Computed values

formula, space group, case, theory, remark, result
monoclinic hafnium(IV) oxide, -, "W–Al complex (W_Hf–Al_Hf), charge -2, spin 3/2, about C1 symmetry, nucleus: O with 2 Hf at 2.04 to 2.13 Å and 1 W at 2.16 Å, 2.16 Å from the atom with the most spin", DD-PBE0 on HSE06 geometries, -, a_iso(¹⁷O) 2.59 MHz; uniaxial hyperfine constant b of the oxygen-17 nucleus (A∥ = a + 2b) 1.14 MHz; oxygen-17 quadrupole coupling constant (QCC) -2.39 MHz; ∫(ρ↑ − ρ↓) dV over the atom's Voronoi cell 0.071 electrons
elemental silicon-I, -, "C–Zn complex (C_i–Zn_Si), spin magnetic moments of 1 and 0 μB in charge states +1 and 0, respectively", DFT-HSE06, it has rearranged away from the named sites; the same atoms are lower as another defect; such values missed their lab check, "Franck–Condon relaxation energy in charge state +1 after a vertical transition from charge state 0 0.25 eV; Huang-Rhys parameter for charge state +1, from the relaxed geometry of charge state 0 22; effective phonon frequency ħΩ for charge state +1 in the +1/0 configuration coordinate diagram 11 meV; Franck–Condon relaxation energy in charge state 0 after a vertical transition from charge state +1 0.28 eV; Huang-Rhys parameter for charge state 0, from the relaxed geometry of charge state +1 25; effective phonon frequency ħΩ for charge state 0 in the +1/0 configuration coordinate diagram 11 meV"
reaction Ru(acac)2(CO)2* → Ru(CH3C(O)CHC(CH2)O)(acac)(CO)2* + H* on Ru(10-15) precovered with 1.2 acac per nm², -, "1.69 nm² cell, acac: acetylacetonate", harmonic transition-state theory on r2SCAN+rVV10//rev-vdW-DF2, "the same calculation in rev-vdW-DF2 missed its lab check on clean surfaces' barriers; may be too fast, as any rise to the separated fragments isn't counted", base-10 logarithm of the forward reaction rate constant in s⁻¹ at 200 °C 11.7; base-10 logarithm of the forward reaction rate constant in s⁻¹ at 300 °C 11.8; base-10 logarithm of the forward reaction rate constant in s⁻¹ at 400 °C 11.9
an O vacancy near the interface of SiO2 on Si0.75Ge0.25(001) strained to Si, -, "2.0 Å into the amorphous SiO2 from interface 1, total charge 0, reaction: Si-Si + HF → Si-F + H-Si", DFT-r2SCAN, one path at one site in one model; may include a change elsewhere in the stack; only H's modes are counted; not checked against measurements, "zero-point energy of the transition state minus that of the reactant state, with hydrogen -0.159 eV; ZPE(TS) − ZPE(initial state), D isotope -0.112 eV; ΔZPE‡_rev (H) -0.095 eV; ΔE_ZPE,rev (D) -0.067 eV; ZPE correction to the reaction energy (H) -0.063 eV; change in reaction energy due to zero-point energy, deuterated -0.045 eV"
tetragonal germanium(IV) oxide, -, "missing Ge atom (v_Ge), spin magnetic moments of 2 and 1 μB in charge states -2 and -3, respectively", HISS, such values missed their lab check, "photoluminescence linewidth at 0 K for recombination of a conduction-band electron with the defect in charge state -2 0.69 eV; spectral width of the emission at T = 0 K (h⁺ capture, initial q = -3) 0.63 eV"
(101) face of alpha-cristobalite SiO2 carrying 4.9 hydroxyls per square nanometre as single silanols, -, "N atom (in C6H17N3Zr; bonded to 2 C and Zr; one of 2 alike) of the adsorbed product of the step O-Zr(NMe2)3* + O → O-Zr(NMe2)2(NMeCH2)* + OH (earlier: Zr(NMe2)4 binds at O-H and loses NMe2 as HNMe2), adsorbed at an areal density of 0.61/nm²", r2SCAN on r2SCAN+rVV10 geometries, the product may have lower forms, "Bader charge on N in the ground state -1.28 e; final-state partial charge on N from Bader analysis, including the charge of the core hole -1.21 e; adsorbate Bader electron gain in the core-hole state (overstates charge transfer) 0.11; CLS_max − CLS_min for N 1s over like atoms (initial state) 0.19 eV"
"β-Si3N4(0001) (NH2: 6.0 nm⁻², NH: 6.0 nm⁻²)", -, "band of the rock of CH2 bonded to C and N (mixed with the rock of CH3 bonded to C; one mode per cell) at the reacting site after the step N-H* + Hf(NEtMe)4 → N-Hf(NEtMe)3* + HNEtMe, cell area 1.5 nm²", DFT-PBEsol, "not checked against measurements; the product may have lower forms; rough, from few k-points", "absolute IR intensity A per cell (E ∥ surface, both directions summed) 0.1 km/mol"
alpha-aluminum(III) oxide, R-3c, "Zr–Y complex (Zr_Al–Y_Al), charge 0, spin 1/2, about C3 symmetry, nucleus: Y with 6 O at 2.08 to 2.28 Å, part of the defect, 2.86 Å from the atom with the most spin", DD-PBE0 on HSE06 geometries, -, ∫(ρ↑ − ρ↓) dV over the atom's Voronoi cell 0.094 electrons